First-principles data

Q: What does r²SCAN ΔSCF on r²SCAN+rVV10 geometries give for a C atom (in C6H17HfN2O; bonded to 2 H, N and C; one of 2 alike) of the adsorbed product of the step O-Hf(NEtMe)3* + H2O → O-Hf(NEtMe)2(OH)* + HNEtMe (earlier: Hf(NEtMe)4 binds at O-H and loses NEtMe as HNEtMe) on (0001) face of hexagonal-phase La<sub>2</sub>O<sub>3</sub> after hydroxylation, with OH at an areal density of 10.0 nm⁻² (coverage 0.83 × 10¹⁴ cm⁻²) (remark: not checked against measurements; one of several forms of this termination; the surface is metastable, as it has a lower form; the product may have lower forms)?
A: The initial-state part of the C 1s shift (relative to C bonded to 2 H, N and C in gaseous Hf(NEtMe)4) is -0.71 eV.

Task: estimate the r²SCAN ΔSCF on r²SCAN+rVV10 geometries result for a C atom (bonded to 3 H and C; C-C 1.53 Å; one of 3 alike) of intact adsorbed Hf(NEtMe)4 on O-precovered Ru(0001) (0.25 ML, hcp sites, 2×2) (coverage 0.57 × 10¹⁴ cm⁻²) (remark: not checked against measurements).
Answer: initial-state part of the C 1s shift (relative to C bonded to 3 H and C in gaseous Hf(NEtMe)4, after adding the adsorbate-free surface's work function) 1.70 eV

Q: What does r²SCAN ΔSCF on r²SCAN+rVV10 geometries give for a C atom (bonded to O and Co) of intact adsorbed CoCp(CO)2 on bare AlN(10-10) (coverage 1.08 per nm²) (remark: not checked against measurements)?
A: The initial-state part of the C 1s shift (relative to C bonded to O and Co in gaseous CoCp(CO)2) is 1.01 eV.

Task: estimate the r²SCAN ΔSCF on r²SCAN+rVV10 geometries result for a C atom (bonded to 2 H, O and C; one of 4 alike) of intact adsorbed Si(OEt)4 on bare GaAs(110) (coverage 0.74 per nm²) (remark: not checked against measurements).
Answer: initial-state part of the C 1s shift (relative to C bonded to 2 H, O and C in gaseous Si(OEt)4) 1.46 eV

Task: estimate the r²SCAN ΔSCF on r²SCAN+rVV10 geometries result for a C atom (in C13H17HfO; bonded to 3 H and C; one of 2 alike) of the adsorbed product of the step N-H* + Hf(MeCp)2Me(OMe) → N-Hf(MeCp)2(OMe)* + CH4 on β-Si<sub>3</sub>N<sub>4</sub>(0001) surface with 6.0 NH<sub>2</sub> and 6.0 NH groups per nm² (coverage 0.67 × 10¹⁴ cm⁻²) (remark: not checked against measurements; the product may have lower forms).
Answer: initial-state part of the C 1s shift (relative to C bonded to 3 H and C in gaseous Hf(MeCp)2Me(OMe)) -0.02 eV